First-principles data

Task: estimate the DD-PBE0 on HSE06 geometries result for Ni incorporated on the Si sublattice (NiSi) in 3C-SiC (3C polytype, charge -1, spin 3/2, about Td symmetry, nucleus: Ni with 4 C at 1.98 Å, part of the defect and with the most spin) (remark: not checked against measurements).
Answer: ⁶¹Ni quadrupole coupling constant 0.00 MHz

Task: estimate the PBEsol on HSE06 geometries result for Ni on Ti's site in rutile TiO2 (space group P42/mnm) (charge -1, spin 1/2, about C2h symmetry, nucleus: Ni with 6 O at 1.91 to 2.05 Å, part of the defect and with the most spin) (remark: not checked against measurements).
Answer: ⁶¹Ni quadrupole coupling constant -28.6 MHz